DFT results

## tetragonal ordered MgS₀.₅Se₀.₅ in P4̄m2, +3.6% biaxial strain in the (001) plane
DFT (PBE) results
static k value: 7.3

## orthorhombic SnSi₂C₃ in Cmc2₁
DFT (PBEsol) results
static k value: 12.1

## Ag2S in P21/m
DFT (PBEsol) results
remark: doubtful
static k value: 14.0
experimental value: Ag2S (P21/c): static permittivity 10 (300 K)

## orthorhombic Mg₂CdZn₂Te₅ in Imm2
DFT (PBEsol) results
static k value: 10.2

## trigonal MgCdSSe in P3m1, -2.4% biaxial strain in the (10-10) plane, other dimensions held
r2SCAN meta-GGA results
static k value: 7.5

## TlSe-type KInS₂ in I4/mcm, on the lattice of TlInS2
DFT (PBEsol) results
static k value: 9.3

## CaCN2 in R-3m, +1% biaxial strain in the (0001) plane
DFT (PBEsol) results
static k value: 8.2

## tetragonal BaCdPF in P4/nmm, +3% biaxial strain in the (001) plane
DFT-LDA results
remark: doubtful
static k value: 19.7

## rhombohedral KLaNBr in R3m, -0.8% biaxial strain in the (11-20) plane
DFT (PBEsol) results
static k value: 13.0

## anatase-type ZrO₂ in I4₁/amd
DFT (PBEsol) results
static k value: 15.6
experimental value: ZrO2 (phase not stated): static permittivity 25 (approximate value)

## monoclinic ordered Al₀.₇₅Ga₀.₂₅P in Cm, +3.6% uniaxial strain along [010], other dimensions held
DFT (PBEsol) results
static k value: 11.5

## MgZnSSe in P3m1, +1.6% uniaxial strain along [0001]
DFT (PBEsol) results
static k value: 8.5